Calculated properties

| compound | space group | case | theory | result |
|---|---|---|---|---|
| tetragonal ordered Hf$_{0.8}$Zr$_{0.2}$C | I4/mmm, tetragonal | - | r²SCAN | unit-cell parameter a 3.293 Å; lattice constant c 23.26 Å; D$_{calc}$ 11.39 g cm⁻³; mean nearest-neighbour distance 2.317 Å; shortest interatomic distance 2.311 Å |
| Bi2Se3O10 | C2/c | Ga substituting for Se (4-fold site), 1 in 6 | GGA-PBEsol | unit-cell parameter a 14.59 Å; b 8.038 Å; lattice constant c 7.714 Å; average distance from the dopant site to its 4 nearest neighbors 1.856 Å; change in average atomic volume -1.929 % |
| In2Bi2Se5 | P-3m1 | - | r²SCAN+D3(BJ) | unit-cell parameter a 4.151 Å; lattice constant c 16.34 Å |
| Ta3TiC4 | I4/mmm | Hf substituting for Ti, 1 in 4 | r²SCAN | unit-cell parameter a 4.458 Å; lattice constant c 8.895 Å; average distance from the dopant site to its 6 nearest neighbors 2.257 Å; change in average atomic volume 1.133 % |